Formula & Case & Functional & Remark & Vacuum level difference between the polar faces (positive minus negative) [eV] \\
\hline
polar o-phase (Pca21) ZrO$_{2}$ (011) film with 8 layers of metal ions and vacuum on both sides & polar axis c, with 1 × (O²⁻ added on the positive face and O²⁻ taken off on the negative face) per 38 Å² cell & PBEsol on r2SCAN+rVV10 geometries & not checked against measurements; it may have no barrier to the lower form; only metastable & 1.31 \\
polar o-phase (Pca21) Hf$_{0.5}$Zr$_{0.5}$O$_{2}$ (101) film with 8 layers of metal ions and vacuum on both sides & 1 H$_{2}$O adsorbed for every 37 Å² of each face, alternately stacked Hf and Zr planes, polar direction parallel to c & LDA on r2SCAN+rVV10 geometries & not checked against measurements; it may have no barrier to the lower form; sensitive to the arrangement of H; only metastable & -1.69 \\
polar o-phase (Pca21) HfO$_{2}$ (001) film with 6 layers of metal ions and vacuum on both sides & c as the polar axis, each termination takes up 2 H$_{2}$O per cell of area 26 Å², terminations named for their as-cleaved polarity & PBEsol on r2SCAN+rVV10 geometries & not checked against measurements; the film left that phase as it relaxed, and what it became depends on the search; sensitive to the arrangement of H & 0.01 \\